α-quartz SiO₂, Mg_{Si}-N_{O} pair, charge -1, spin 1, about C1 symmetry, nucleus: O with 2 Si at 1.60 to 1.62 Å, 2.69 Å from the atom with the most spin
functional: HSE06
¹⁷O principal hyperfine coupling constant (smallest in magnitude): 0.99 MHz
oxygen-17 hyperfine interaction tensor eigenvalue with the middle absolute value: 2.14 MHz
¹⁷O A-tensor eigenvalue of largest magnitude: -6.83 MHz
core-polarization contribution to the ¹⁷O isotropic hyperfine coupling constant: 2.50 MHz